Computed values

Calculations on TaNbN2 in C2/m (+4.5% shear strain between [001] and [010]) with PET-OMat-S (machine-learned potential) yield an energy relative to the unstrained cell of 9.436 meV/atom and a shear stress of 6.071 GPa.
Calculations on Nb2BiTaLi4O12 in R3, No. 146 (-3% strain applied along the [0001] axis) with optB88-vdW (remark: doubtful: it includes the strain energy of another functional's geometry) yield an energy relative to the unstrained cell of 9.570 meV/atom.
With SevenNet-0 (machine-learned potential), we obtain for VTi3O8 in C2/m, No. 12 (+3% axial strain along [010] at fixed cross-section) an energy relative to the unstrained cell of 10.57 meV/atom and a uniaxial stress, positive in tension of 10.21 GPa.
Calculations on GeSi3O8 in C2 (+1% biaxial strain in the (001) plane) with MACE-MPA-0+D3(BJ) (machine-learned potential) yield an energy relative to the unstrained cell of 0.540 meV/atom and a mean in-plane stress, positive in tension of 0.594 GPa.
With DFT (PBE), we obtain for GaIn3N4 in Pm, No. 6 (+1.5% (001) biaxial strain, out-of-plane dimension fixed) an energy relative to the unstrained cell of 5.800 meV/atom and a mean in-plane stress, positive in tension of 4.201 GPa.
Calculations on 2H-copper aluminum oxide ((0001) plane strained biaxially by +2.4%) with PET-MAD-S 1.6 (machine-learned potential) yield an energy relative to the unstrained cell of 12.23 meV/atom and a mean in-plane stress, positive in tension of 7.851 GPa.
Calculations on WPt3 in I4/mmm (-2.25% biaxial strain in the (001) plane, other dimensions held) with EAM (force field) yield an energy relative to the unstrained cell of 24.11 meV/atom and a mean in-plane stress, positive in tension of -11.56 GPa.
With PET-OMat-S (machine-learned potential), we obtain for NiMn in Amm2, No. 38 (+2% strain applied along the [010] axis) an energy relative to the unstrained cell of 1.939 meV/atom and a uniaxial stress, positive in tension of 2.562 GPa.
Calculations on AlGaB2N4 in P3m1, No. 156 ((0001) plane strained biaxially by -3%) with DFT (PBEsol) yield an energy relative to the unstrained cell of 29.30 meV/atom and a mean in-plane stress, positive in tension of -19.48 GPa.
Calculations on YIn2ScN4 in P3m1, No. 156 ((11-20) plane strained biaxially by -3%) with DFT (r2SCAN) yield an energy relative to the unstrained cell of 12.14 meV/atom and a mean in-plane stress, positive in tension of -3.581 GPa.
With SevenNet-l3i5 (machine-learned potential), we obtain for zinc-blende gallium antimonide ((001) plane strained biaxially by -1%) an energy relative to the unstrained cell of 0.834 meV/atom and a mean in-plane stress, positive in tension of -0.460 GPa.
With PET-MAD-S 1.6 (machine-learned potential), we obtain for Mo2WSi6 in C222, No. 21 (+2% strain applied along the [100] axis) an energy relative to the unstrained cell of 5.511 meV/atom and a uniaxial stress, positive in tension of 6.470 GPa.
Calculations on Mg2PbI6 in R3m, No. 160 (-2.4% strain applied along the [0001] axis) with PET-MAD-S 1.6+D3(BJ) (machine-learned potential) yield an energy relative to the unstrained cell of 1.303 meV/atom and a uniaxial stress, positive in tension of -0.498 GPa.
With DFT (PBE), we obtain for CdTe (cadmium telluride) in P6_422, No. 181 (-2% strain applied along the [0001] axis) an energy relative to the unstrained cell of 1.323 meV/atom and a uniaxial stress, positive in tension of -0.643 GPa.
Calculations on PtNa2O2 in Immm, No. 71 ((001) plane strained biaxially by -1.2%) with PET-OMAD-S (machine-learned potential) yield an energy relative to the unstrained cell of 1.573 meV/atom and a mean in-plane stress, positive in tension of -1.738 GPa.
With MACE-MPA-0 (machine-learned potential), we obtain for SnPbLi2 in P4/mmm, No. 123 (+3% axial strain along [110] at fixed cross-section) an energy relative to the unstrained cell of 2.529 meV/atom and a uniaxial stress, positive in tension of 1.183 GPa.
Calculations on SnGe3Si2N8 in Pm, No. 6 (+0.75% strain applied along the [100] axis) with MACE-MPA-0 (machine-learned potential) yield an energy relative to the unstrained cell of 0.280 meV/atom and a uniaxial stress, positive in tension of 1.026 GPa.
Calculations on Zr2PbBaO6 in I4mm, No. 107 ((001) plane strained biaxially by -0.8%) with PET-OMAD-S (machine-learned potential) yield an energy relative to the unstrained cell of 1.559 meV/atom and a mean in-plane stress, positive in tension of -2.132 GPa.
With PET-OMat-S+D3(BJ) (machine-learned potential), we obtain for Sc2YN3 in P-3m1, No. 164 (-2% strain applied along the [0001] axis) an energy relative to the unstrained cell of 5.489 meV/atom and a uniaxial stress, positive in tension of -7.052 GPa.
With DFT (LDA), we obtain for In7NP6 in Imm2, No. 44 ([010], [001] shear strain component = +2.4%) an energy relative to the unstrained cell of 1.962 meV/atom and a shear stress of 1.116 GPa.
Calculations on beta-cristobalite silica in Fd-3m, No. 227 (+1% (111) biaxial strain, out-of-plane dimension fixed) with DFT (PBEsol) yield an energy relative to the unstrained cell of 3.740 meV/atom and a mean in-plane stress, positive in tension of 3.394 GPa.
Calculations on beta-tin monosulfide (-2.4% strain applied along the [001] axis) with DFT (LDA) yield an energy relative to the unstrained cell of 2.997 meV/atom and a uniaxial stress, positive in tension of -1.773 GPa.
With MACE-MPA-0+D3(BJ) (machine-learned potential), we obtain for InGa6AlN8 in P-42m (+2.4% biaxial strain in the (001) plane) an energy relative to the unstrained cell of 8.463 meV/atom and a mean in-plane stress, positive in tension of 4.747 GPa.
With MACE-MPA-0 (machine-learned potential), we obtain for Sn2WZrS8 in C2/m, No. 12 ([010], [001] shear strain component = +3.38%) an energy relative to the unstrained cell of 1.120 meV/atom and a shear stress of 0.461 GPa.